the gas-phase reaction Ti(MeCp)(OMe)3 → Ti(MeCp)(OMe)2 + OMe was studied in PBE0-D3(BJ), where its Ti-O bond distance to the departing ligand in the reactant complex equals 1.834 angstrom, its total Wiberg-Mayer bond order to the dissociating ligand equals 0.89, its relaxed force constant of the breaking bond equals 306 N/m, its q_Bader(LG), reactant (LG = leaving group) equals -0.59 e and its electronic dissociation energy to unrelaxed fragments equals 402 kJ/mol.

Within PBEsol ΔSCF on r2SCAN geometries, the Li_{i} defect in beta-Ga2O3 in C2/m (charge +1, atom: Li with 4 O at 1.75 to 2.24 Å and 4 Ga at 2.30 to 2.61 Å, part of the defect) (remark: such values missed their lab check, which had only other elements) is found to have a Li 1s XPS chemical shift vs. Li on the Ga site (q = -2) of 2.07 eV.

(1-ethyl-1,4-cyclohexadiene)(ethylbenzene)ruthenium adsorbed on a full inhibitor layer of butanethiol (bound by BuSH → C4H9S* + ½ H2; 5.7 per nm²), less one molecule per cell, on clean (0001) surface of ruthenium (1.57 nm² cell, gas at 10 Pa) was studied in transition-state theory on optB88-vdW//r2SCAN+rVV10 (remark: not checked against measurements; with estimated vibrations), where its log10 of the fractional coverage of physisorbed or chemisorbed intact molecules in equilibrium with the gas at 250 °C, not counting reactions equals -5.8.

Hf–O bond cleavage by F⁻ in the hafnium silicate cluster model Hf(OH)3-OSi(OH)3 in aqueous solution (3 further explicit waters, etchant at 1 mol/L, a path on which the metal first binds the new group) was studied in r2SCAN-D4/SMD//B3LYP-D4 (remark: this method missed its lab check; the metal has fewer neighbors than in many solids, so may react far more easily than its film; the metal may hold too few waters; ωB97M-V's barriers on metals are below measured ones; forms with a further bridge, which can be much lower, were left out), where its Gibbs free energy barrier at 25 °C (largest rise from the reactants or any preceding minimum) equals 46.7 kJ/mol and its log10 of the reaction rate per bond in 1/s from the Eyring equation at 25 °C with 1 M etchant equals 4.6.